Simulation summary

With PBEsol + defect scattering theory, we obtain for interstitial B in TiSi2 (space group Fddd) (with a the shortest axis and c the longest) (remark: not checked against measurements) an orientationally averaged specific residual resistivity (dilute limit) of 5.69 μΩ cm per at.%.

With HSE06 hybrid DFT, we obtain for V_O defect in the interface region of a-Al2O3 on a-InGaZn4O7 (0.2 Å from interface 2 in a-InGaZn4O7, coordinated by 1 Al, 1 In and 1 Zn, EF at the a-InGaZn4O7 VBM, chemical potential referenced to O2 molecules) (remark: one site in one model; a lower structure may be missing; not checked against measurements) a formation energy, charge state +2 of -1.03 eV.

With r²SCAN+rVV10, we obtain for a C atom (bonded to 3 H and Al, and to Hf of the surface) of intact adsorbed AlMe2Cl on pristine (-111) facet of m-HfO2 (adsorbed at a surface density of 0.76 × 10¹⁴ per cm²) a minimum bond distance r_min(C–H) of 1.09 angstrom, a maximum C–H bond length of 1.10 angstrom, a r(C-Al) of 2.01 angstrom, an interatomic distance of the C-Hf bond (adsorbate to substrate) of 2.81 angstrom and a height along the surface normal, measured from the adsorbate-free slab's topmost heavy atom of 1.9 angstrom.

Calculations on the gas-phase dissociative electron attachment e⁻ + ZrH2F2 → ZrHF2⁻ + H with PBE0-D3(BJ)//ωB97X-D3(BJ) (remark: not checked against measurements) yield a reaction threshold energy from thermochemistry at 0 K of 2.21 eV.

Calculations on a missing O atom in zircon-type hafnium orthosilicate (charge +1, spin 1/2, about Cs symmetry, nucleus: O with 1 Si at 1.61 Å and 2 Hf at 2.22 to 2.23 Å, 1.61 Å from the atom with the most spin) with r²SCAN on HSE06 geometries (remark: this charge is never the stable one) yield a ¹⁷O CQ of 3.54 MHz and a net spin within the atom's Voronoi cell of 0.085 electrons.

Calculations on the MnP-type NiSi(010) / CsCl-type RhAl(110) junction (bottom-to-top order, 4:9 surface-cell match, maximum strain 2.1%, 9° twist between close-packed rows of successive crystals) with DFT (PBEsol) (remark: the same calculation in r2SCAN missed its lab check; an idealized interface) yield a Wad (RhAl on NiSi) of 3.25 J m⁻².

With ωB97M-V/SMD//B3LYP-D4, we obtain for the second TS on the Si-N cleavage pathway for the reaction between HF2⁻ and the silicon nitride model cluster Si(NH2)2(OH)-N(SiH3)2 (solvent: water) (3 further explicit waters, etchant at 1 mol/L, associative path; at this point: 2 H transfers) a Wiberg bond order (WBO) of the silicon–nitrogen bond to the leaving group of 0.63, an IAO partial charge of the central Si of 1.78 e and an IAO atomic charge on the departing N atom of -1.34 e.

With transition-state theory on optB88-vdW//r²SCAN+rVV10, we obtain for tricarbonyl(trimethylenemethane)ruthenium adsorbed on β-Si3N4(0001) with 6.0 OH/nm² and 6.0 NH/nm² (10 Pa gas pressure, 1.50 nm² cell) (remark: not checked against measurements; the slab has a lower form) a log10(equilibrium coverage) of the molecularly adsorbed species at 250 °C, as a fraction of sites and with reactions neglected of -7.4.

With LAK, we obtain for ThCr2Si2-type LaPd2As2 (structure optimized with r2SCAN) an average Fermi velocity of 6.71 ×10⁵ m/s.

Calculations on HfCl4/GaN(10-10)-(NH2,H) with one NH2 on every top Ga and one H on every top N (associative (non-dissociative) adsorption at 1.01 nm⁻²) with r²SCAN+rVV10 yield an adsorption-induced deformation energy of the surface of 1.11 eV, a distortion energy of the adsorbate, E_dist,ads of 1.11 eV, an interaction energy between the deformed adsorbate and the deformed surface of -4.69 eV, a nonlocal dispersion contribution to the adsorption energy of -0.52 eV, a ZPE change on adsorption of 0.02 eV and a largest harmonic wavenumber of the adsorbed species of 350 cm⁻¹.

With RPBE//rev-vdW-DF2, we obtain for the conversion of adsorbed CH3CH(C)NCHCNC(CH2)CH2 and adsorbed oxygen into adsorbed CH3CH(C)NCHCNC(CH)CH2 and adsorbed OH on Ni(111) an Ea relative to separately adsorbed reactants of 1.82 eV.

With r2SCAN meta-GGA, we obtain for an O atom (neighbours Zn at 2.04 Å (which has 4 O), In at 2.11 Å (5 O), In at 2.19 Å (5 O), In at 2.33 Å (6 O)) in amorphous In-Zn-O with In:Zn = 1:2 (melt-quench model no. 2, without defects) (remark: not checked against measurements; a learned potential made the glass) an initial-state O 1s core-level binding energy shift relative to the O average in the defect-free film of 0.11 eV.

Calculations on the reaction O-H* + Ru(tmm)(CO)3 → O-Ru(CO)3(tmm·H)* (Ru(tmm)(CO)3 = tricarbonyl(trimethylenemethane)ruthenium) at a full inhibitor layer of acetylacetone (enol) (bound by Hacac + OH* → C5H7O2* + H2O; 2.8 per nm²) on Cu2O(100) slab with 5.6 bridge-bonded OH per nm² (native Cu oxide model) (10 Pa gas pressure, 1.43 nm² cell) with transition-state theory on r²SCAN+rVV10 (remark: not checked against measurements; a higher saddle may lie on the way; from a constrained structure, not a true saddle; the true top may be higher; with estimated vibrations) yield a log10 of the forward prefactor in s⁻¹ at 250 °C, with the adsorbed state as the initial state of 12.9 and a lg(k/s⁻¹) for the reaction starting from the adsorbed state, 250 °C of -12.9.

Calculations on the Ge primary knock-on atom (PKA) in SiGe (space group F-43m) (17.2 eV PKA bonded to 4 Si, 144-atom supercell, 0 K, recoil along [-0.08 -1 -0.75], 33° from the direction to a bonded neighbor, impact parameter 0.6 Å relative to the Ge atom 3.9 Å ahead, single trajectory) with RPBE on r²SCAN geometries (remark: not checked against measurements) yield an E_stored (relaxed defect configuration) of 2.67 eV.

With rev-vdW-DF2, we obtain for dissociation of adsorbed AlH3(N(CH3)3) into adsorbed AlH2(N(CH3)3) and an adsorbed H atom on the (110) surface of Mo (remark: it probably has a faster way to split) a d(Al–H) at the transition state for the bond being cleaved of 1.90 angstrom, a rigid-slab imaginary frequency at the first-order saddle point, given as a positive number of 258 cm⁻¹, a net Bader charge of the adsorbate at the transition state of 0.00 e and a zero-point energy correction to the forward activation energy of -0.05 eV.

Calculations on LaOs2Si2 (space group I4/mmm) (structure optimized with r2SCAN) with r²SCAN+SOC yield a ρ₀λ product along a (constant mean free path approximation) of 22.3 ×10⁻¹⁶ Ω m², a c-axis ρ₀λ figure of merit in the constant-mean-free-path approximation of 10.6 ×10⁻¹⁶ Ω m² and a ρ×λ figure of merit (constant mean free path, from the isotropic average of the conductivity tensor) of 16.3 ×10⁻¹⁶ Ω m².